Calculations on the reaction Cl* + H* → HCl(g) (recombinative desorption) at the two atoms of one dimer (Si-Cl and Si-H) on otherwise clean Si(001)-2×1, with one Sn atom in the nearest like top site that isn't bonded to the site (2.36 nm² cell) with HSE06-D3(BJ)//r2SCAN+rVV10 (remark: not checked against measurements) yield a reaction energy to the separated products of 2.81 eV.
Calculations on cyclo[C(CH2CH3)CH(O)CHCHCHCH]_ad + O_ad → cyclo[C(CH2CH2)CH(O)CHCHCHCH]_ad + OH_ad on the (10-15) surface of Ru with r2SCAN+rVV10//rev-vdW-DF2 (remark: not checked against measurements) yield a ΔE_rxn (species adsorbed separately) of 0.03 eV.
With rev-vdW-DF2//r2SCAN+rVV10, we obtain for the etch step *WF5 + *F → WF6(g) (the W is an adatom, and takes F from the terrace) on W(110) bearing 8.0 terrace F per nm² (1.13 nm^2 surface supercell) (remark: not checked against measurements) a reaction energy to the separated products of 2.55 eV, a surface reaction energy before product desorption of 1.47 eV and an energy change on desorption of the gaseous product of 1.08 eV.
With ωB97M-V//r2SCAN+rVV10, we obtain for the reaction O-H* + HfCp(NMe2)3 → O-Hf(C5H5)(NMe2)2* + HNMe2 (HfCp(NMe2)3 = (cyclopentadienyl)tris(dimethylamido)hafnium) at a full inhibitor layer of aniline (bound by aniline + OH* → C6H6N* + H2O; 4.2 per nm²), less one molecule per cell, on amorphous HfO2 with 6.7×10¹⁴ OH/cm² (simulation cell cross-section 1.19 nm²) (remark: not checked against measurements; a surface atom is drawn up, over an unknown barrier; one patch of a glass that a learned potential made) an energy of the adsorbed products relative to the separated reactants of -0.04 eV and a ΔE_rxn (separated reactants → separated products) of 0.17 eV.
With r2SCAN+rVV10//rev-vdW-DF2, we obtain for the reaction Ti(HN(CH3)2)(NH2)* → Ti(NH2)* + HN(CH3)2* on N/Ti-terminated TiN(100) (remark: this method puts whole depositions too far uphill) a ΔE_rxn (species adsorbed separately) of 0.22 eV.
With r2SCAN+rVV10, we obtain for the reaction SiMe3(NMe2) → SiC5H15N(H)* (in which the surface's O-H bond parts, with what it took from the surface in brackets; SiMe3(NMe2) = (dimethylamino)trimethylsilane) on amorphous TiO2 with 4.1×10¹⁴ OH/cm² (simulation cell cross-section 1.46 nm²) (remark: not checked against measurements; one patch of a glass that a learned potential made) an energy of the adsorbed products relative to the separated reactants of -1.56 eV.
Calculations on the reaction O-H* + HfCp(NMe2)3 → O-Hf(C5H5)(NMe2)2* + HNMe2 (HfCp(NMe2)3 = (cyclopentadienyl)tris(dimethylamido)hafnium) at a full inhibitor layer of methanesulfonic acid (bound by MeSO3H + OH* → CH3SO3* + H2O; 3.4 per nm²), less one molecule per cell, on amorphous SiO2 with 4.1×10¹⁴ OH/cm² (simulation cell cross-section 1.45 nm²) with ωB97M-V//r2SCAN+rVV10 (remark: not checked against measurements; a spectator ligand has slipped on or left its metal; one patch of a glass that a learned potential made; the slab has a lower form) yield an energy of the adsorbed products relative to the separated reactants of -0.54 eV.
With rev-vdW-DF2//r2SCAN+rVV10, we obtain for the reaction OH* + aniline → NHPh* + H2O on amorphous MoO3 with 4.1 OH/nm² (model of the native oxide on Mo) (simulation cell cross-section 1.46 nm²) (remark: not checked against measurements; one patch of a glass that a learned potential made) a ΔE_rxn (separated reactants → separated products) of -0.11 eV.